Calculated properties

HSE06 on r2SCAN geometries predicts that an H atom (neighbours Zn at 1.78 Å (which has 3 O), In at 1.97 Å (5 O), Zn at 1.97 Å (3 O); nearest O at 2.72 and 2.74 Å) at an O vacancy holding one H (charge +1; as H on metal; the missing O was bonded to 1 In and 3 Zn; nearest metals Zn at 1.9 Å, In at 1.9 Å, Zn at 2.0 Å, Zn at 3.1 Å and Zn at 3.2 Å) in a-InGaZnO4 at a low density of 4.75 g/cm³ (remark: such values missed their lab check, which had only other elements; a learned potential made the glass) has a ²H QCC (C_Q) of -0.040 MHz and an electric field gradient asymmetry parameter of 0.80.